When Y4PAsBi2 (space group P2/m, no. 10) is calculated with GGA-PBEsol, the compression modulus is 72 GPa.